First-principles data

| Formula | Space group | System | Functional | Result | experimental value |
|---|---|---|---|---|---|
| Hf$_2$CaN$_3$ | P$\bar{3}$m1 | - | r²SCAN | density 9.78 g/cm³; energy above competing phases -9 meV/atom; cohesive energy 6.76 eV/atom; states at Fermi level 0.17 per eV per atom | - |
| FeSeS | P2$_1$/c | - | HSE | calculated band gap 1.86 eV | - |
| Re$_8$WC | P3m1 | - | r²SCAN | density 20.13 g/cm³; cohesive energy 7.58 eV/atom; states at Fermi level 0.615 per eV per atom | - |
| SnGa$_2$Te | I$\bar{4}$2d | - | r²SCAN+rVV10 | energy of formation -0.17 eV per atom | - |
| 2H-MoS$_2$ | - | - | r²SCAN+rVV10 | shear modulus 40 GPa; Young's modulus 97 GPa | Young's modulus 330 GPa (suspended thin sheets, average) |
| PbGeTe$_2$ | R3m | - | r²SCAN+rVV10 | density 7.28 g/cm³; energy above competing phases 49 meV/atom; cohesive energy 3.27 eV/atom | - |
| GaIn$_8$Ag$_3$ (112) | P422 | - | r²SCAN | surface energy 0.50 J/m² | - |
| ordered W$_{0.5}$Mo$_{0.5}$S$_4$ | P1 | - | vdW-DF-cx | volume 22.8 Å³ per atom | - |
| CaNd3Te4 | Pm-3m | - | r²SCAN | density 6.35 g/cm³; energy above competing phases 17 meV/atom; states at Fermi level 0.49 per eV per atom | - |
| PdIrMg$_4$ | I422 | - | revTPSS | net moment 0.00 μB per atom | - |
| As$_2$SeS$_2$ | P2$_1$/c | - | derived from AMSET without the carriers' screening of phonons (r²SCAN's bands fitted to HSE06's, with spin-orbit coupling), and from the phonons' Boltzmann equation (r²SCAN+rVV10) | peak figure of merit with electrons at 600 K for the lattice scaled from 300 K 0.44 | - |
| Ca4YO5 | I4/m | - | r²SCAN | calculated band gap 0.00 eV | - |
| InCsSb$_2$As$_2$ | C2 | temperature: 600, bands: hse06, carriers: electrons, doping: 19 | AMSET without the carriers' screening of phonons (r²SCAN's bands fitted to HSE06's, with spin-orbit coupling) | mobility of electrons at 600 K by AMSET 36 cm²/(V s); mobility of electrons at 600 K by AMSET along the second-best axis 45 cm²/(V s); share of polar phonons in the pure crystal's scattering of electrons at 600 K 93 %; rate at which polar phonons scatter electrons in the pure crystal at 600 K 112.4 per ps; mobility with 10¹⁹ electrons per cm³ at 600 K by AMSET 29 cm²/(V s); conductivity with 10¹⁹ electrons per cm³ at 600 K by AMSET 47 S/cm | - |
| Nb$_2$Ti$_2$C$_3$Cl$_2$ | R$\bar{3}$m | - | vdW-DF3-opt2 | volume 13.3 Å³ per atom | - |
| K$_3$TaNb$_2$B$_6$O$_{18}$ (0001) | P$\bar{1}$ | - | r²SCAN | surface energy 0.34 J/m² | - |
| BeK$_2$Si$_4$ | Pmmn | - | r²SCAN | volume 27.3 Å³ per atom | - |
| AlTl$_3$Si$_2$Te$_6$ | P$\bar{3}$1c | - | HSE | calculated least direct gap 1.40 eV | - |
| ordered TlTe$_{0.5}$Se$_{0.25}$S$_{0.25}$ | Pmc2$_1$ | - | r²SCAN+rVV10 | net moment 0.00 μB per atom | - |
| ordered CdSe$_{0.25}$S$_{0.75}$ | P$\bar{4}$3m | wavelength: 405, thickness: 500, diameter: 20, bias: 1.2, gap: HSE06, bands: semilocal | HSE06, with r²SCAN's spin-orbit correction | calculated band gap in the photodiode 1.90 eV | - |
| Tl₂SrTiS₄ | I4̄2m | - | r²SCAN+rVV10 | volume 26.0 Å³ per atom | - |
| CaN$_2$ | I4/mmm | - | r²SCAN | shear modulus 33 GPa; Young's modulus 88 GPa | - |
| tetragonal TlInSe2 | I4/mcm | temperature: 300 | r²SCAN+rVV10 | lattice thermal conductivity along c at 300 K by the Boltzmann equation in r2SCAN 1.49 W/(m K) | - |
| Pd$_2$Cu$_2$O$_3$ | I4$_1$/amd | - | r²SCAN+U | shear modulus 23 GPa; Young's modulus 65 GPa | - |
| TiLaN$_2$ | Pmmn | double counting: following, bands: r2scan, kelvin: 600, wavelength: 5000 | r²SCAN+DMFT at 600 K with no U on the anions, paramagnetic, from the conductivity under 0.5 eV | plasma energy of the conductivity under 0.5 eV by DMFT 4.07 eV | - |